## ordered LuTa0.5Nb0.5O4 (space group #2)
HSE results
calculated smallest direct gap: 5.360 eV

## LiNaRaSe4Sn (space group #82), biaxially strained by -0.8% in the (001) plane
HSE results
calculated smallest direct gap: 3.027 eV
median energy of the optical transitions: 6.460 eV
energy relative to the unstrained cell: 0.765 meV/atom
mean in-plane stress, positive in tension: -0.505 GPa

## Ga2Se4Te (space group #12)
DD-RSH-CAM results
calculated smallest direct gap: 2.169 eV

## Pb6S2SeTe3 (space group Pmmm), +0.75% biaxial strain in the (001) plane
r²SCAN results
calculated smallest direct gap: 0.330 eV

## tetragonal calcium titanate (space group #140), under uniaxial strain of +0.75% in the [110] direction
SOGGA11 results
calculated smallest direct gap: 2.292 eV
measured: unstrained CaTiO3 (orthorhombic perovskite, Pnma): smallest direct gap 3.5 eV (Gamma-Gamma, approximate)

## C6H11NO2 (space group Pna21), at 8 GPa
HSE06+D3 results
calculated smallest direct gap: 6.311 eV

## K2LiScBr6 (space group I4/m)
DFT-LDA results
calculated smallest direct gap: 3.025 eV

## Ca3Sc2O6 (space group I4/mmm)
HSE results
calculated smallest direct gap: 4.416 eV

## C6H10O3 (space group P32), at 2 GPa
DD-r²SCANH results
calculated smallest direct gap: 8.611 eV

## C6H12O2 (space group P-1)
MGGAC results
calculated smallest direct gap: 6.255 eV

## Ga2S2Se3 (space group #8)
HSE06+D3(BJ) results
calculated smallest direct gap: 2.105 eV

## MgCdS2 (space group P4/mmm), at 3 GPa
HSE results
calculated smallest direct gap: 2.630 eV

## ordered Ge1.5Si1.5N4 (space group #5)
evGW@r²SCAN results
calculated smallest direct gap: 5.575 eV

## BaAl2ZrO6 (space group P21/c), +1.2% biaxial strain in the (001) plane
HSE06@PBE results
calculated smallest direct gap: 5.760 eV

## PbSnTe2 (space group #123), under biaxial strain of -2.25% in the (001) plane, other dimensions fixed
N12-SX results
calculated smallest direct gap: 0.201 eV

## PtS6Se2Zr3 (space group #166)
HSE results
calculated smallest direct gap: 1.164 eV

## ordered Sn0.5Ge0.5Se0.125S0.125Te0.75 (space group #6), biaxially strained by -1% in the (001) plane
HSE results
calculated smallest direct gap: 0.536 eV
energy relative to the unstrained cell: 0.804 meV/atom
mean in-plane stress, positive in tension: -0.831 GPa

## Na2SiTe4Zn (space group #82)
B3LYP results
calculated smallest direct gap: 2.934 eV

## PbS2Sn (space group #11)
evGW@r²SCAN results
calculated smallest direct gap: 1.128 eV

## cation-ordered rock-salt lithium orthoniobate
HSE results
calculated smallest direct gap: 5.653 eV
median energy of the optical transitions: 10.53 eV

## YGaS3 (space group Pnma)
TPSS results
calculated smallest direct gap: 1.544 eV

## AsBiCa2OSr2 (space group #107), with the lattice vectors of Sr2Ca2SbBiO
DD-r²SCANH results
calculated smallest direct gap: 1.897 eV

## AlO3Si (space group #162), biaxially strained by +1.5% in the (0001) plane
QSGW results
calculated smallest direct gap: 9.159 eV

## carbonyl sulfide (COS) (space group #160), pressurized to 4.5 GPa
DD-r²SCANH results
calculated smallest direct gap: 7.230 eV